DFT results

Crystal; Symmetry; System; Functional; Long-wave refractive index by independent particles with spin-orbit coupling; Long-wave birefringence by independent particles with spin-orbit coupling
ordered In0.25Ga0.75N; #186; gap: G0W0, wavelength: 589, thickness: 500; r2SCAN with spin-orbit coupling, by independent particles and with the shift to G0W0's gap, at long wavelengths; 2.30; 0.020